crystal; case; method; remark; result
AlH(CH₃)₂* → AlH(CH₃)* + CH₃* over NiAl(110) terminated by Al and Ni, PF₃ precoverage 3.2 nm⁻²; lateral cell area: 0.94 nm²; optB88-vdW//rev-vdW-DF2; the same calculation in rev-vdW-DF2 missed its lab check on clean surfaces' barriers; "activation energy (E_a) relative to the adsorbed reactant state 0.43 eV; E_a of the reverse step, with the products adsorbed apart as the reference 0.44 eV; E_TS relative to the gas-phase reactant -1.20 eV; difference in gas-referenced transition-state energy between the covered and clean surfaces (covered − clean) 0.10 eV"
reaction Zr(MeCp)* → Zr(cyclo[C(CH2)CHCHCHCH])* + H* on Al-terminated D023-ZrAl3(110); -; optB88-vdW//rev-vdW-DF2; "the same calculation in rev-vdW-DF2 missed its lab check; the barrier may be too low, as DFT didn't follow the whole path"; activation energy (E_a) relative to the adsorbed reactant state 1.00 eV
reaction AlH3(N(CH3)3)* → AlH3* + N(CH3)3* on Rh(111) precovered with 1.9 acac per nm²; 1.57 nm² cell, acac: acetylacetonate; optB88-vdW//rev-vdW-DF2; "the same calculation in rev-vdW-DF2 missed its lab check on clean surfaces' barriers; it may split as it lands; the barrier may be too high, as the path starts above the reactants' lowest state; only an estimate, as no saddle converged"; activation energy (E_a) relative to the adsorbed reactant state 2.27 eV
surface reaction CH₃OH* → CH₃O* + H* over θ-CuAl₂(101) (Al/Cu termination); -; rev-vdW-DF2; this method missed its lab check; "activation energy (E_a) relative to the adsorbed reactant state 0.40 eV; E_TS relative to the gas-phase reactant -0.34 eV"
elementary step AlH(CH₃)₂* → Al(CH₃)₂* + H* over Al/Rh-terminated RhAl(110) with 15.8 Al adatoms per nm²; lateral cell area: 1.01 nm²; optB88-vdW//rev-vdW-DF2; "the same calculation in rev-vdW-DF2 missed its lab check on clean surfaces' barriers; the surface itself rearranges"; "activation energy (E_a) relative to the adsorbed reactant state 0.32 eV; E_a of the reverse step, with the products adsorbed apart as the reference 0.09 eV; E_TS relative to the gas-phase reactant -1.23 eV"
dissociation of adsorbed (CH₃)₂NNH₂ into adsorbed CH₃N(CH₂)NH₂ and H on I-precovered Mo(110) (5.3 I atoms per nm²); lateral cell area: 1.12 nm²; RPBE//rev-vdW-DF2; "the barrier may be too high, as the path starts above the reactants' lowest state; the reactant is unbound in this method, so this means little"; activation energy (E_a) relative to the adsorbed reactant state 1.39 eV
reaction Ta(N(CH3)2)5(NH)* → Ta(HN(CH3)2)(N(CH3)2)4N* on N-terminated ε-TaN(10-11); -; RPBE//rev-vdW-DF2; only an estimate, as no saddle converged; activation energy (E_a) relative to the adsorbed reactant state 0.95 eV
SiH₂Cl₂* → SiH₂Cl* + Cl* on Co/Si-terminated CoSi(100) with 0.6 iPr-dad per nm²; 1.56 nm² cell, iPr-dad: 1,4-diisopropyl-1,4-diazabutadiene; RPBE//rev-vdW-DF2; "an adsorbed state may be short-lived; the barrier may be far too high, as the path may not begin at the reactant's lowest pose"; activation energy (E_a) relative to the adsorbed reactant state 0.68 eV
CH₃NCH₂_ads → CH₃NCH_ads + H_ads on silicon-terminated Mo₅Si₃(110); -; RPBE//rev-vdW-DF2; the barrier may be too low, as DFT didn't follow the whole path; "activation energy (E_a) relative to the adsorbed reactant state 1.13 eV; E_TS relative to the gas-phase reactant -0.06 eV"
the reaction SiF2I* → SiFI* + F* on Si-terminated HfSi(210) (axes b < c < a); -; RPBE//rev-vdW-DF2; -; activation energy (E_a) relative to the adsorbed reactant state 0.30 eV
surface reaction CH₃CH(CH₃)OH_ads → CH₃CH(CH₃)O_ads + H_ads on Ru(0001) with 2.0 × 10¹⁴ cm⁻² of preadsorbed CH₂CHCHCH₂; lateral cell area: 1.02 nm²; optB88-vdW//rev-vdW-DF2; the same calculation in rev-vdW-DF2 missed its lab check on clean surfaces' barriers; "activation energy (E_a) relative to the adsorbed reactant state 0.56 eV; difference in gas-referenced transition-state energy between the covered and clean surfaces (covered − clean) -0.06 eV"
reaction Al(EtCp)Cl2* → Al(EtCp)Cl* + Cl* on Al/Ru-terminated RuAl(110); -; RPBE//rev-vdW-DF2; an adsorbate's ring lies on the surface, and has nearly left its metal; activation energy (E_a) relative to the adsorbed reactant state 0.46 eV